RPBE + Boltzmann transport run on CaAg₂ (space group Imma) (remark: the same calculation in r2SCAN missed its lab check) finished: phonon-limited resistivity at 295 K (along a) = 6.09 μΩ cm, phonon-limited resistivity at 295 K (along b) = 11.4 μΩ cm, phonon-limited resistivity at 295 K (along c) = 8.41 μΩ cm, phonon-limited resistivity at 295 K (averaged over directions) = 8.10 μΩ cm
rev-vdW-DF2 run on Pt(111) (clean surface), ordered monolayer of the sulfonic acid C12H26O3S (R-SO3H → RSO3* + ½ H2, R = dodecyl), surface density 3.75 molecules per nm², 1 in each cell (remark: this kind of calculation missed its lab check) finished: monolayer thickness (from the uncoated surface's top atom to the molecules', not counting H) = 13.6 Å
r2SCAN+rVV10 run on Si0.5Ge0.5(100)-(2×1), with one H on each dimer atom, etch step (*GeH)(*Si)2SiH + F2(g) → (*Si)2SiHF + *GeHF (F2 breaking the Si-Ge dimer bond), at the Si that starts bonded to H at 1.49, Si at 2.35, Si at 2.36 and Ge at 2.46 Å, whose 2.46 Å bond breaks, 1.22 nm² cell (remark: its k-points omit Γ, so the gap may be too wide; one random arrangement of the alloy) finished: highest occupied level of the slab (before the step, relative to vacuum) = -5.06 eV, lowest unoccupied level of the slab (before the step, relative to vacuum) = -3.38 eV, highest occupied level of the slab (after the step, with any gaseous product gone, relative to vacuum) = -5.37 eV, lowest unoccupied level of the slab (after the step, with any gaseous product gone, relative to vacuum) = -3.67 eV
PBE0-D3(BJ)//ωB97X-D3(BJ) run on gas-phase dissociative ionization e⁻ + ScH(OiPr)2 → ScH(OiPr)⁺ + OiPr + 2 e⁻ (remark: not checked against measurements) finished: thermochemical threshold energy at 0 K = 10.88 eV
r2SCAN on HSE06 geometries run on α-Al₂O₃, gallium dopant on an aluminum site neighboring a vacancy on the oxygen sublattice, charge -1, spin 1/2, about C1 symmetry, nucleus: Al with 5 O at 1.87 to 2.02 Å, 2.59 Å from the atom with the most spin (remark: the isotropic part lacks core polarization) finished: isotropic ²⁷Al hyperfine coupling a = 629 MHz, axial ²⁷Al hyperfine coupling b (A∥ = a + 2b) = 24.5 MHz
BEEF-vdW on rescaled rev-vdW-DF2 geometries run on substitutional Hf replacing one Ti atom at a depth of 2.2 Å beneath the TiN(100) surface (remark: the same calculation in rev-vdW-DF2 missed its lab check on pure metals) finished: substitution energy (Hf taken from solid Hf, Ti returned to solid Ti) = 0.45 eV, segregation energy (from the like site 4.2 Å deep, negative if this site is favored) = 0.24 eV
TASK on r2SCAN geometries run on Si₃Ge (space group P-4m2) with substitutional P occupying 0.521% of the Si sublattice (1.9×10²⁰ atoms/cm³), ordered alloy, neutral dopants repeated periodically, site with 4 Si neighbors, r2SCAN lattice constants of the undoped host, site symmetry -42m, SOC neglected (remark: not checked against measurements; another form is close in energy, and other methods may prefer it) finished: energy of the conduction valley at 0.33 of the way from Γ to Z relative to the band edge (undoped host) = 0.254 eV, change on doping in the energy of the conduction valley at 0.33 of the way from Γ to Z relative to the band edge = -0.001 eV
PBEsol on HSE06 geometries run on o-HfO₂ (space group Pca2₁), fluorine dopant on an oxygen site neighboring a strontium dopant on a hafnium site, charge 0, spin 1/2, on the O site with 3 Hf at a mean 2.10 Å, about C1 symmetry, nucleus: Hf with 7 O at 2.02 to 2.27 Å, 2.08 Å from the atom with the most spin (remark: this charge is never the stable one; the electron may be partly the host's own) finished: net spin on the atom (in its Voronoi cell) = -0.009 electrons
r2SCAN-D4/SMD//B3LYP-D4 run on formation of H₂SO₄ and Si(OH)(OSiH₃)₃ from S(O)₂(OH)(OOH) and SiH(OSiH₃)₃ in aqueous solution, pure water as a continuum only, non-dissociated solutes at 1 mol/L (remark: checked against only a few measurements) finished: Gibbs energy of reaction at 25 °C = -455.8 kJ/mol
rev-vdW-DF2 run on Ni(CO)₄ adsorbate on delta-Ni₂Si(100) indexed with b < a < c, Ni termination, precovered with Si at 13.4 nm⁻², slab cell with a surface area of 1.05 nm² (remark: the surface itself rearranges) finished: net Bader charge on the adsorbate = -2.32 e, work function change on adsorption = 0.08 eV, highest harmonic wavenumber of the adsorbate = 2055 cm-1
r2SCAN+rVV10 run on biaxially strained H-covered Si(001)-(2×1), ε = −1.5%, neutral S atom on Si's site, in-plane supercell area 2.29 nm² (remark: this method missed its lab check; includes a rearrangement of the surface) finished: segregation energy from the ninth atomic layer to the top atomic layer (negative if favourable) = -0.58 eV, segregation energy from the ninth atomic layer to the third atomic layer (under a dimer row) (negative if favourable) = -0.47 eV
transition-state theory on r2SCAN+rVV10 run on stepped Al(100) surface with a single In adatom at a close-packed step (remark: this method missed its lab check on barriers; the prefactor is assumed, and may be tenfold off) finished: rate per path of descending the step by exchange (25 °C) = 0.14 s⁻¹, rate per path of descending the step by exchange (100 °C) = 61 s⁻¹, rate per path of descending the step by exchange (250 °C) = 61000 s⁻¹, rate per path of descending the step by exchange (400 °C) = 2.8e+06 s⁻¹